Simulation summary

Q: What does PBEsol give for the (10-10) facet of NiPd (space group R-3m, no. 166) (4.6 Å thick film)?
A: The surface energy per unit area is 2.0 J/m2.

Task: estimate the EAM (force field) result for the (001) facet of Ag2Pt3 (space group C2/m, no. 12) (9.0 Å thick film).
Answer: surface energy per unit area 1.5 J/m2

Task: estimate the revTPSS result for the (100) facet of Al2InPAs2 (space group I-4m2, no. 119) (8.1 Å thick film) (remark: doubtful: it includes the strain energy of another functional's geometry).
Answer: surface energy per unit area 0.7 J/m2

Task: estimate the RPBE result for the (110) facet of WSiO4 (space group I41md, no. 109) (8.7 Å thick film) (remark: doubtful: it includes the strain energy of another functional's geometry).
Answer: surface energy per unit area 0.0 J/m2

Q: What does MACE-MPA-0 (machine-learned potential) give for the (100) surface of FeCoB2 (space group Pmn21) (4.5 Å film)?
A: The surface energy per unit area is 2.7 J/m2.

Task: estimate the PBEsol result for the (10-10) facet of BiMn (space group P63/mmc, no. 194) (7.3 Å thick film).
Answer: surface energy per unit area 0.8 J/m2

Q: What does SevenNet-l3i5 (machine-learned potential) give for the (010) facet of Ga2InP2As (space group Cm, no. 8) (8.0 Å thick film)?
A: The surface energy per unit area is 0.6 J/m2.

Q: What does PET-OMAD-S (machine-learned potential) give for the (11-20) facet of NbTaCN (space group P3m1, no. 156) (9.0 Å thick film)?
A: The surface energy per unit area is 3.2 J/m2.

Task: estimate the r2SCAN result for the (10-10) facet of In6PSb5 (space group P-3m1, no. 164) (3.7 Å thick film) (remark: doubtful: it includes the strain energy of another functional's geometry).
Answer: surface energy per unit area 0.4 J/m2

Q: What does PBEsol give for the (110) surface of TaAs (space group I41md) (7.3 Å film)?
A: The surface energy per unit area is 2.2 J/m2.

Q: What does PBE give for the (010) surface of Pt2GeSi (space group Pmc21) (18.3 Å film)?
A: The surface energy per unit area is 1.6 J/m2.

Q: What does rigid-ion Morse (force field) give for the (100) facet of SnGeO4 (space group Cmmm, no. 65) (12.9 Å thick film)?
A: The surface energy per unit area is 2.1 J/m2.